{"compound": "β-Si3N4", "space_group": "P63/m", "system": "C on Si's site next to interstitial H, charge -1, atom: N with 2 Si at 1.62 Å, 1.8 Å from the defect", "method": "r²SCAN", "ground-state Bader charge of N [e]": -2.21, "Bader charge difference Δq of N (defective minus pristine crystal) [e]": 0.10}
{"compound": "amorphous SiO₂ with 4.1 OH groups/nm²", "system": "N atom (in C3H10N, which has no bond to the surface; bonded to 2 H and 2 C; donating 2 H bonds to O) of reacted HNEtMe (turned into C3H10N (with H from the slab, with no bond to the surface)), adsorbed at an areal density of 0.69/nm²", "method": "r2SCAN on r2SCAN+rVV10 geometries", "remark": "one small patch, and a learned potential made the glass; the surface is metastable, as it has a lower form; other products may be lower", "ground-state Bader charge of N [e]": -1.20, "Q_Bader of N (final state, incl. core-hole charge) [e]": -1.20, "extra electrons in the adsorbate's Bader volumes with the core hole relative to the ground state (overestimate of charge transfer)": 0.13}
{"compound": "Si(100)-p(2×2) (clean, buckled dimers)", "system": "N atom (bonded to H and 2 C, and to Si of the surface) of intact adsorbed HNEtMe, adsorbed at an areal density of 0.85/nm²", "method": "r2SCAN on r2SCAN+rVV10 geometries", "ground-state Bader charge of N [e]": -1.37, "Q_Bader of N (final state, incl. core-hole charge) [e]": -1.34, "extra electrons in the adsorbate's Bader volumes with the core hole relative to the ground state (overestimate of charge transfer)": 0.24}
{"compound": "wurtzite GaN", "system": "Sb_Ga defect, charge 0, atom: N with 3 Ga at 1.94 to 1.97 Å and 1 Sb at 2.09 Å, 2.1 Å from the defect", "method": "r²SCAN", "ground-state Bader charge of N [e]": -1.60, "Bader charge difference Δq of N (defective minus pristine crystal) [e]": 0.01}
{"compound": "hydroxylated α-Al₂O₃ (0001) facet with bridge-bonded OH at a surface concentration of 15.3/nm²", "system": "N atom (in C6H18N3Zr; bonded to 2 C and Zr; one of 3 alike) of the adsorbed product of the step O-H* + Zr(NMe2)4 → O-Zr(NMe2)3* + HNMe2, adsorbed at an areal density of 0.73/nm²", "method": "r2SCAN on r2SCAN+rVV10 geometries", "remark": "the product may have lower forms", "ground-state Bader charge of N [e]": -1.28, "Q_Bader of N (final state, incl. core-hole charge) [e]": -1.21, "extra electrons in the adsorbate's Bader volumes with the core hole relative to the ground state (overestimate of charge transfer)": 0.14, "spread of the N 1s initial-state shifts across like atoms (highest minus lowest) [eV]": 0.14}
{"compound": "Ru(0001)-(1×1)-H with H in all fcc hollows", "system": "N atom (in C6H19N2Si, which has no bond to the surface; bonded to 2 C and Si) of reacted SiMe2(NMe2)2 (turned into C6H19N2Si (with H from the slab, with no bond to the surface)), adsorbed at an areal density of 0.99/nm²", "method": "r2SCAN on r2SCAN+rVV10 geometries", "remark": "other products may be lower", "ground-state Bader charge of N [e]": -1.60}
{"compound": "w-AlN", "system": "Si_Al defect, charge -1, atom: N with 1 Si at 1.80 Å and 3 Al at 1.86 to 1.98 Å, 1.8 Å from the defect", "method": "r²SCAN", "ground-state Bader charge of N [e]": -2.38, "Bader charge difference Δq of N (defective minus pristine crystal) [e]": 0.02}
{"compound": "adsorbate-free Rh (111) facet", "system": "N atom (bonded to 2 C, and to Rh of the surface) of intact adsorbed pyridine, adsorbed at an areal density of 1.01/nm²", "method": "r2SCAN on r2SCAN+rVV10 geometries", "ground-state Bader charge of N [e]": -1.14, "Q_Bader of N (final state, incl. core-hole charge) [e]": -1.16, "extra electrons in the adsorbate's Bader volumes with the core hole relative to the ground state (overestimate of charge transfer)": 0.83}